Compound & Symmetry & Case & Method & Computed min. direct gap [eV] \\
\hline
In2ScN3 & P-3m1 & (0001) biaxial strain, ε = -0.75% & HSE06 & 2.260 \\